Computed values

| Compound | Symmetry | System | Method | Remark | Result |
|---|---|---|---|---|---|
| CsCrTe2 | No. 160 | neutral Te vacancy defect (v_Te) (site 1 of 2), 28-atom cell, from the pure elements | DFT-r2SCAN | - | defect formation enthalpy ΔH_f 2.22 eV |
| HfTa2Si2 | No. 127 | neutral Ta vacancy defect (v_Ta), 30-atom cell | DFT-r2SCAN | - | electronic density of states near the Fermi level (within about 0.4 eV) 0.317 states/eV per atom |
| ZrNb5N6 | R32 | neutral N vacancy, 48-atom cell, from the pure elements | DFT-r2SCAN | - | defect formation enthalpy ΔH_f 3.12 eV |
| BaS3(100) surface | No. 41 | 6.8 Å film | DFT-r2SCAN | - | electron affinity 3.13 eV |
| LaAgGeTe3 | No. 11 | - | optB88-vdW | - | calculated largest energy gap near the Fermi level 1.096 eV; calculated gap between the highest occupied and lowest unoccupied levels 1.096 eV |
| Ba4PdAu(001) surface | No. 15 | 9.5 Å film | HISS | - | electronic density of states near the Fermi level (within about 0.2 eV) 0.803 states/eV per atom |
| K6AsBi(11-20) surface | No. 187 | 11.9 Å film | DFT-PBEsol | - | electron affinity 2.45 eV |
| Y2CrMnO6(010) surface | No. 14 | 11.3 Å film | HSEsol | not the ground state | magnetic moment 0.70 μ_B/atom |
| alpha′-Ag3In | Pm-3m | Lu substituting for Ag, 1 in 24 | r2SCAN-L | doubtful | electronic density of states near the Fermi level (within about 0.4 eV) 0.332 states/eV per atom |
| In5Al3As8 | R3m | - | PBE0-1/3 | - | calculated largest energy gap near the Fermi level 2.254 eV; calculated gap between the highest occupied and lowest unoccupied levels 2.254 eV |
| CsRb2LaF6 | No. 12 | - | DFT-PBEsol | - | E_form -3.26 eV/atom |
| SrCd2N2 | No. 164 | - | DFT-r2SCAN | - | cell volume per atom 16.7 A^3/atom |
| Ta2InSe2S2 | No. 44 | - | DFT-r2SCAN | - | cell volume per atom 23.1 A^3/atom |
| GdLa2O3 | - | (10-10)-oriented film, about 9 Å thick (on the ordered crystal's own axes), with Lu for the outermost La | HSEsol | doubtful: this k-mesh is coarse for a metal | vacuum work function 3.45 eV |
| RuNi5(010) surface | No. 59 | 11.2 Å film | DFT-PBEsol | - | surface energy γ 2.53 J m⁻² |
| LaZrPd2Sb2 | P-3m1 | (11-20) surface, 9.1 Å film | HSE12 | - | vacuum work function 3.65 eV |
| Ag9Cu(110) surface | No. 12 | 11.2 Å film | HISS | - | calculated E_g 0.00 eV |
| RuPd5GeSi2 | Amm2 | - | r2SCAN+SOC | - | electronic density of states near the Fermi level (within about 0.2 eV) 0.433 states/eV per atom |
| Cd3Zn2SeTe4(11-20) surface | No. 160 | 6.6 Å film | DFT-PBEsol | - | surface energy γ 0.30 J m⁻² |
| Tl2VCl5F | No. 107 | - | SCAN+rVV10 | - | magnetic moment 0.11 μ_B/atom |
| Ag8Sb(100) surface | No. 139 | 17.4 Å film | DFT-r2SCAN | - | vacuum work function 4.03 eV |
| Sr3GeSe4 | No. 31 | neutral Sr vacancy defect (v_Sr) (site 1 of 2), 32-atom cell | DFT-r2SCAN | - | calculated gap between the highest occupied and lowest unoccupied levels 0.848 eV |
| ZnN6 | C2 | - | PET-OMat-S (machine-learned potential) | - | G_H 8.19 GPa; Young's modulus (Voigt–Reuss–Hill average) 20.98 GPa; Poisson's ratio (Voigt–Reuss–Hill average) 0.281 |
| BaIr(11-20) surface | No. 194 | 5.3 Å film | DFT-PBEsol | - | surface energy γ 0.57 J m⁻² |
| La2Rh3ZnGe4 | No. 115 | neutral Ge vacancy defect (v_Ge) (site 3 of 3), 30-atom cell | DFT-r2SCAN | - | electronic density of states near the Fermi level (within about 0.4 eV) 0.572 states/eV per atom |
| CoSnF6(10-10) surface | No. 148 | 6.0 Å film | DFT-HSE06 | doubtful: it includes the strain energy of another functional's geometry | surface energy γ 0.56 J m⁻² |
| PdCo2NiGe2(11-20) surface | No. 156 | 4.0 Å film | DFT-HSE06 | doubtful: it includes the strain energy of another functional's geometry | surface energy γ 0.89 J m⁻² |
| Rb2YScS4(11-20) surface | No. 164 | 5.9 Å film | DFT-HSE06 | - | valence band maximum below the vacuum level 4.62 eV |
| Sc4AsSe4(001) surface | No. 87 | 8.1 Å film | DFT-PBEsol | - | electronic density of states near the Fermi level (within about 0.2 eV) 0.327 states/eV per atom |
| InGa3P3As | No. 38 | neutral As vacancy defect (v_As), 32-atom cell | TASK | - | total magnetization of the cell 1 μB; largest local spin magnetic moment μ_spin 0.172 μB |
| In2Al4P5As | No. 156 | neutral As-on-P antisite (As_P) (site 4 of 5), 48-atom cell, from the pure elements | MACE-MPA-0 (machine-learned potential) | - | defect formation enthalpy ΔH_f 0.13 eV |
| rhombohedral BaBiO3(10-10) surface | - | 3.6 Å film | DFT-PBEsol | - | valence band maximum below the vacuum level 5.05 eV |